{"compound": "Pd2GaGe", "space_group": "P21/m", "system": "(10-1) surface", "method": "DFT-r2SCAN", "E_surf [J/m2]": 1.3}
{"compound": "Al4BiSb3", "space_group": "I-42m", "system": "(211) surface", "method": "r2SCAN+rVV10", "E_surf [J/m2]": 0.8}
{"compound": "Ga2 Ni7 O10", "space_group": "P21/m, No. 11", "system": "(10-2) face", "method": "r2SCAN+U", "E_surf [J/m2]": 1.7}
{"compound": "Ba4 O19 Rh6", "space_group": "I23, No. 197", "system": "(321) face", "method": "DFT-r2SCAN", "E_surf [J/m2]": 1.0}
{"compound": "Li6 Mg1 Te4", "space_group": "P63mc, No. 186", "system": "(11-20) face", "method": "DFT-r2SCAN", "E_surf [J/m2]": 0.2}
{"compound": "pyrochlore scandium pyrogermanate", "system": "(111) face", "method": "DFT-r2SCAN", "remark": "may be polar", "E_surf [J/m2]": 1.7}
{"compound": "Fe1 Pd2 Sc1", "space_group": "I4/mmm, No. 139", "system": "(213) face", "method": "DFT-r2SCAN", "E_surf [J/m2]": 1.6}
{"compound": "Br3 Li1 Pb3 Se4 Si1", "space_group": "P63, No. 173", "system": "(10-10) face", "method": "DFT-r2SCAN", "E_surf [J/m2]": 0.2}
{"compound": "Y2MgAs2Te", "space_group": "P4/nmm", "system": "(001) surface", "method": "r2SCAN+rVV10", "E_surf [J/m2]": 0.3}
{"compound": "Gd2 O7 Pb2", "space_group": "Fd-3m, No. 227", "system": "(111) face", "method": "DFT-r2SCAN", "remark": "may be polar", "E_surf [J/m2]": 1.1}
{"compound": "Co1 Ga1 Mg1", "space_group": "P4/nmm, No. 129", "system": "(001) face", "method": "DFT-r2SCAN", "E_surf [J/m2]": 0.7}
{"compound": "Cs1 Pt3 Sc1", "space_group": "P-3m1, No. 164", "system": "(0001) face", "method": "r2SCAN+rVV10", "E_surf [J/m2]": 0.1}
{"compound": "Cd1 O14 Pb3 Ru4", "space_group": "Pmna, No. 53", "system": "(011) face", "method": "DFT-r2SCAN", "E_surf [J/m2]": 1.0}
{"compound": "Al1 Fe2 H1 Ru2 Si1 Ti2", "space_group": "Pmmm, No. 47", "system": "(101) face", "method": "DFT-r2SCAN", "E_surf [J/m2]": 2.0}
{"compound": "Ag1 Cd2 S2 Se2 Tl1", "space_group": "Fmm2, No. 42", "system": "(112) face", "method": "DFT-r2SCAN", "E_surf [J/m2]": 0.4}
{"compound": "WSi", "space_group": "P213", "system": "(211) surface", "method": "DFT-r2SCAN", "E_surf [J/m2]": 2.6}